DFT results

Calculations on breakdown of SiH(CH$_{3}$)$_{2}$ already adsorbed on ruthenium (0001) into SiHCH$_{3}$* and CH$_{3}$* with rev-vdW-DF2 yield a TS Si···C distance (bond cleavage) of 2.31 Å, a magnitude of the TS imaginary frequency with the slab atoms held fixed of 187 1/cm, a transition-state net Bader charge of the adsorbate of 0.23 e and a ZPE correction to the forward barrier of -0.02 eV.